{"compound": "Mg in place of one Ta atom in the top plane of the Ta(110) surface", "method": "rev-vdW-DF2", "height of the magnesium atom over the uppermost atoms of the pristine surface [angstrom]": 0.41, "off-site relaxation distance of magnesium [angstrom]": 0.41, "nearest-neighbor Mg–Ta distance [angstrom]": 3.01, "partial charge on Mg from Bader analysis [e]": 1.20, "max. host atom displacement [angstrom]": 0.13}
{"compound": "Mg in place of one Ru atom 4.2 Å below the Ru(0001) surface", "method": "rev-vdW-DF2", "height of the magnesium atom over the uppermost atoms of the pristine surface [angstrom]": -4.20, "off-site relaxation distance of magnesium [angstrom]": 0.01, "nearest-neighbor Mg–Ru distance [angstrom]": 2.70, "partial charge on Mg from Bader analysis [e]": 1.50, "max. host atom displacement [angstrom]": 0.07}